| Formula | Symmetry | System | Theory | Remark | Result | measured |
|---|---|---|---|---|---|---|
| Pb3Sn2HgTe6 | C2/m | - | HSE06 hybrid DFT | - | Debye temperature from elastic constants 154.2 K | - |
| FeS6Ti3 | R-3 | - | DFT (PBEsol) | - | electronic DOS in a window of about ±0.2 eV centered on the Fermi energy 0.497 states/eV per atom | - |
| GaMg2 | Pnma | - | r2SCAN meta-GGA | - | calculated density 3.326 g/cm^3; average nearest-neighbor distance ⟨d_NN⟩ 2.766 angstrom; lattice parameter a 7.728 angstrom; b 3.414 angstrom; c 8.955 angstrom; shortest interatomic distance involving Ga 2.698 angstrom | GaMg2 (P-62c): density = 3.25 g/cm³ (single crystal, X-ray density) |
| CsKMgPb | Amm2 | - | r2SCAN meta-GGA | - | E_f -0.23 eV/atom | - |
| AlGeW | I4mm | - | HSE06 hybrid DFT | - | wavenumber of the lowest-lying optical phonon at the Brillouin zone centre (negative if imaginary) 200.9 cm⁻¹ | - |
| NiPdSn4 | P4/mmm | uniaxially strained by +2.25% along [001] | rSCAN | - | electronic DOS in a window of about ±0.2 eV centered on the Fermi energy 0.394 states/eV per atom | - |
| BrI3La2O4Y2 | I4mm | - | r²SCAN+D3(BJ) | - | E_f -3.25 eV/atom | - |
| Ca3FeNb2O9 | P-3m1 | at 6 gigapascals | DFT (PBEsol) | doubtful: the run may have ended in a false, metastable or unconverged electronic or spin state | electronic DOS in a window of about ±0.4 eV centered on the Fermi energy 0.176 states/eV per atom; spin polarisation of the electronic states near the Fermi level -59.26 %; maximum local spin moment 3.537 Bohr magnetons | - |